Computed values

RPBE gives the (110) facet of CoBe4Si (F-43m, cubic) (remark: on (110), O next to Be, H to Be and Co) an activation barrier Ea for H2O(ads) dissociation calculated with the RPBE functional of 0.41 eV, a transition-state energy ETS for dissociative adsorption of H2O with the RPBE functional of -0.43 eV and a RPBE dissociative adsorption energy of H2O (adjacent fragments) of -1.50 eV.